Computed values

[LAK] AuSn2 [Pbca], r2SCAN structure, axes a < b < c: ballistic conductance per area (across the (111) plane) = 0.264 ×10¹⁵ S/m²
[DFT (PBEsol)] NiAs-type BiRh, r2SCAN lattice parameters and atomic positions (remark: the lattice has imaginary phonons at 295 K in one or more functionals): ballistic conductance per area (across the (0001) plane) = 0.781 ×10¹⁵ S/m², ballistic conductance per area (across the (10-10) plane) = 0.875 ×10¹⁵ S/m², ballistic conductance per area (across the (11-20) plane) = 0.866 ×10¹⁵ S/m², ballistic conductance per area (across the (10-11) plane) = 0.826 ×10¹⁵ S/m²
[LAK] B2Co3Zr [P6/mmm, hexagonal], r2SCAN lattice parameters and atomic positions (remark: the lattice has imaginary phonons at 295 K in one or more functionals): ballistic conductance per area (across the (0001) plane) = 1.02 ×10¹⁵ S/m², ballistic conductance per area (across the (10-10) plane) = 0.381 ×10¹⁵ S/m², ballistic conductance per area (across the (11-20) plane) = 0.378 ×10¹⁵ S/m², ballistic conductance per area (across the (10-11) plane) = 0.881 ×10¹⁵ S/m²
[DFT (PBEsol)] BaNi2P4 [I4/mmm], r2SCAN structure: ballistic conductance per area (across the (001) plane) = 0.361 ×10¹⁵ S/m², ballistic conductance per area (across the (100) plane) = 0.387 ×10¹⁵ S/m², ballistic conductance per area (across the (110) plane) = 0.427 ×10¹⁵ S/m², ballistic conductance per area (across the (101) plane) = 0.399 ×10¹⁵ S/m², ballistic conductance per area (across the (111) plane) = 0.419 ×10¹⁵ S/m²
[DFT (PBEsol)] Mo5SiB2 (molybdenum borosilicide) [I4/mcm, tetragonal], r2SCAN lattice parameters and atomic positions: ballistic conductance per area (across the (001) plane) = 0.779 ×10¹⁵ S/m², ballistic conductance per area (across the (100) plane) = 0.692 ×10¹⁵ S/m², ballistic conductance per area (across the (110) plane) = 0.689 ×10¹⁵ S/m², ballistic conductance per area (across the (101) plane) = 0.742 ×10¹⁵ S/m², ballistic conductance per area (across the (111) plane) = 0.723 ×10¹⁵ S/m²
[r²SCAN with spin–orbit coupling] ε1-tricopper germanide [Pmmn, orthorhombic], in the setting with a < b (remark: not checked against measurements): ballistic conductance per area (across the (111) plane) = 0.792 ×10¹⁵ S/m², ballistic conductance per area (mean over all planes) = 0.784 ×10¹⁵ S/m²
[LAK] HfOsSi [Ima2, orthorhombic], crystal structure from r2SCAN, cell edges c, a, b in order of increasing length: ballistic conductance per area (across the (111) plane) = 0.241 ×10¹⁵ S/m²
[DFT (r2SCAN)] Ba [Fm-3m], r2SCAN structure (remark: the lattice has imaginary phonons at 295 K in one or more functionals): ballistic conductance per area (across the (001) plane) = 0.198 ×10¹⁵ S/m², ballistic conductance per area (across the (110) plane) = 0.199 ×10¹⁵ S/m², ballistic conductance per area (across the (111) plane) = 0.188 ×10¹⁵ S/m²
[LAK] RuB2 [Pmmn], r2SCAN structure, axes a < c < b: ballistic conductance per area (across the (001) plane) = 0.305 ×10¹⁵ S/m², ballistic conductance per area (across the (100) plane) = 0.311 ×10¹⁵ S/m², ballistic conductance per area (across the (010) plane) = 0.485 ×10¹⁵ S/m², ballistic conductance per area (across the (110) plane) = 0.348 ×10¹⁵ S/m², ballistic conductance per area (across the (101) plane) = 0.325 ×10¹⁵ S/m², ballistic conductance per area (across the (011) plane) = 0.406 ×10¹⁵ S/m²
[LAK] TaNiTe2 [Pmna], r2SCAN structure, axes c < b < a (remark: without dispersion, so weakly bound layers or chains may lie too far apart): ballistic conductance per area (across the (001) plane) = 0.314 ×10¹⁵ S/m², ballistic conductance per area (across the (100) plane) = 0.107 ×10¹⁵ S/m², ballistic conductance per area (across the (010) plane) = 0.0775 ×10¹⁵ S/m², ballistic conductance per area (across the (110) plane) = 0.103 ×10¹⁵ S/m², ballistic conductance per area (across the (101) plane) = 0.266 ×10¹⁵ S/m², ballistic conductance per area (across the (011) plane) = 0.260 ×10¹⁵ S/m²
[LAK] hcp calcium metal, r2SCAN lattice parameters and atomic positions: ballistic conductance per area (across the (0001) plane) = 0.501 ×10¹⁵ S/m², ballistic conductance per area (across the (10-10) plane) = 0.454 ×10¹⁵ S/m², ballistic conductance per area (across the (11-20) plane) = 0.457 ×10¹⁵ S/m², ballistic conductance per area (across the (10-11) plane) = 0.479 ×10¹⁵ S/m²
[hybrid DFT (HSE06)] C4RuSc3 [Immm, orthorhombic], r2SCAN-relaxed structure, a < b < c (remark: the lattice has imaginary phonons at 295 K in one or more functionals): ballistic conductance per area (across the (001) plane) = 0.111 ×10¹⁵ S/m², ballistic conductance per area (across the (100) plane) = 0.379 ×10¹⁵ S/m², ballistic conductance per area (across the (010) plane) = 0.373 ×10¹⁵ S/m², ballistic conductance per area (across the (110) plane) = 0.342 ×10¹⁵ S/m², ballistic conductance per area (across the (101) plane) = 0.368 ×10¹⁵ S/m², ballistic conductance per area (across the (011) plane) = 0.354 ×10¹⁵ S/m²
[r²SCAN with spin–orbit coupling] GeIrSc [Pnma, orthorhombic], r²SCAN meta-GGA geometry, axes labelled c, a, b from longest to shortest: ballistic conductance per area (across the (001) plane) = 0.153 ×10¹⁵ S/m², ballistic conductance per area (across the (100) plane) = 0.111 ×10¹⁵ S/m², ballistic conductance per area (across the (010) plane) = 0.140 ×10¹⁵ S/m², ballistic conductance per area (across the (110) plane) = 0.136 ×10¹⁵ S/m², ballistic conductance per area (across the (101) plane) = 0.139 ×10¹⁵ S/m², ballistic conductance per area (across the (011) plane) = 0.152 ×10¹⁵ S/m²
[r²SCAN with spin–orbit coupling] Chevrel phase LiMo6S8, r2SCAN lattice parameters and atomic positions: ballistic conductance per area (across the (0001) plane) = 0.240 ×10¹⁵ S/m², ballistic conductance per area (across the (10-10) plane) = 0.200 ×10¹⁵ S/m², ballistic conductance per area (across the (11-20) plane) = 0.199 ×10¹⁵ S/m², ballistic conductance per area (across the (10-11) plane) = 0.210 ×10¹⁵ S/m²
[DFT (r2SCAN)] Pt2Te3 [R-3m, rhombohedral], r2SCAN lattice parameters and atomic positions (remark: without dispersion, so weakly bound layers or chains may lie too far apart): ballistic conductance per area (across the (0001) plane) = 0.145 ×10¹⁵ S/m², ballistic conductance per area (across the (10-10) plane) = 0.292 ×10¹⁵ S/m², ballistic conductance per area (across the (11-20) plane) = 0.288 ×10¹⁵ S/m², ballistic conductance per area (across the (10-11) plane) = 0.293 ×10¹⁵ S/m²
[hybrid DFT (HSE06)] In4Lu5Ni2 [Pbam, orthorhombic], crystal structure from r2SCAN, cell edges c, a, b in order of increasing length: ballistic conductance per area (across the (001) plane) = 0.466 ×10¹⁵ S/m², ballistic conductance per area (across the (100) plane) = 0.289 ×10¹⁵ S/m², ballistic conductance per area (across the (010) plane) = 0.196 ×10¹⁵ S/m², ballistic conductance per area (across the (110) plane) = 0.282 ×10¹⁵ S/m², ballistic conductance per area (across the (101) plane) = 0.475 ×10¹⁵ S/m², ballistic conductance per area (across the (011) plane) = 0.466 ×10¹⁵ S/m²
[LAK] Li5Na2Sn4 [R-3m, rhombohedral], r2SCAN lattice parameters and atomic positions: ballistic conductance per area (across the (0001) plane) = 0.0456 ×10¹⁵ S/m², ballistic conductance per area (across the (10-10) plane) = 0.255 ×10¹⁵ S/m², ballistic conductance per area (across the (11-20) plane) = 0.257 ×10¹⁵ S/m², ballistic conductance per area (across the (10-11) plane) = 0.255 ×10¹⁵ S/m²
[DFT (PBEsol)] GaLaPd2 [Pnma, orthorhombic], r2SCAN-relaxed structure, c < b < a: ballistic conductance per area (across the (001) plane) = 0.276 ×10¹⁵ S/m², ballistic conductance per area (across the (100) plane) = 0.275 ×10¹⁵ S/m², ballistic conductance per area (across the (010) plane) = 0.335 ×10¹⁵ S/m², ballistic conductance per area (across the (110) plane) = 0.315 ×10¹⁵ S/m², ballistic conductance per area (across the (101) plane) = 0.281 ×10¹⁵ S/m², ballistic conductance per area (across the (011) plane) = 0.307 ×10¹⁵ S/m²
[LAK] polarite (BiPbPd2), r²SCAN meta-GGA geometry, axes labelled c, a, b from longest to shortest: ballistic conductance per area (across the (111) plane) = 0.373 ×10¹⁵ S/m²
[DFT (r2SCAN)] CrB-type strontium monosilicide [Cmcm, orthorhombic], crystal structure from r2SCAN, cell edges c, a, b in order of increasing length: ballistic conductance per area (across the (111) plane) = 0.196 ×10¹⁵ S/m²
[r²SCAN with spin–orbit coupling] LaPtGa [Pnma], r2SCAN structure, axes b < a < c: ballistic conductance per area (across the (001) plane) = 0.242 ×10¹⁵ S/m², ballistic conductance per area (across the (100) plane) = 0.287 ×10¹⁵ S/m², ballistic conductance per area (across the (010) plane) = 0.303 ×10¹⁵ S/m², ballistic conductance per area (across the (110) plane) = 0.318 ×10¹⁵ S/m², ballistic conductance per area (across the (101) plane) = 0.269 ×10¹⁵ S/m², ballistic conductance per area (across the (011) plane) = 0.298 ×10¹⁵ S/m²
[LAK] HfMoSi [Pnma, orthorhombic], r²SCAN meta-GGA geometry, axes labelled c, a, b from longest to shortest: ballistic conductance per area (across the (111) plane) = 0.312 ×10¹⁵ S/m²
[hybrid DFT (HSE06)] L12 LuPt3 [Pm-3m], r2SCAN structure: ballistic conductance per area (across the (001) plane) = 0.639 ×10¹⁵ S/m², ballistic conductance per area (across the (110) plane) = 0.669 ×10¹⁵ S/m², ballistic conductance per area (across the (111) plane) = 0.704 ×10¹⁵ S/m²
[LAK] LaPdSn2 [Cmcm, orthorhombic], r2SCAN cell and atomic positions, with b > c > a: ballistic conductance per area (across the (111) plane) = 0.422 ×10¹⁵ S/m²